Calculated properties

RPBE + a Boltzmann size-effect model gives Au2InLu2 (space group #127) (single-crystalline, (111) top surface, I ∥ [10-1], specularity parameter p = 0 at all surfaces) (remark: not checked against measurements; its bulk resistivity comes from a calculation that missed its lab check; the phonons aren't converged; the lattice has imaginary phonons at 295 K in one or more functionals) a square-wire resistivity at 295 K (5 nm wide) of 97.9 μΩ cm, a square-wire resistivity at 295 K (10 nm wide) of 72.2 μΩ cm and a square-wire resistivity at 295 K (20 nm wide) of 60.1 μΩ cm.